Calculations on MgAlCrO4 (space group P4122) with r2SCAN+U yield a V/N of 10 Å³/atom.
With DFT (r2SCAN), we obtain for the lanthanum nickel aluminum hydride LaNiAl₂H (space group Cmcm, No. 63) (spin-restricted) a V/N of 16 Å³/atom.
With DFT (r2SCAN), we obtain for HgB₃O₅ (space group P1̄, No. 2) a V/N of 12 Å³/atom.
Calculations on the cobalt fluoride CoF₄ (space group C2/c, No. 15) with r2SCAN+U yield a V/N of 12 Å³/atom.
Calculations on Cu2GaSe2I (space group P-4m2) with r2SCAN+rVV10 yield a V/N of 23 Å³/atom.
Calculations on NaCaIr intermetallic (space group F4̄3m, No. 216) with DFT (r2SCAN) yield a V/N of 25 Å³/atom.
Calculations on TlBaO₂Br (space group P4mm, No. 99) with r2SCANh yield a V/N of 24 Å³/atom.
With r2SCAN+U, we obtain for the silver manganese fluoride AgMn₂F₆ (space group R3, No. 146) a V/N of 14 Å³/atom.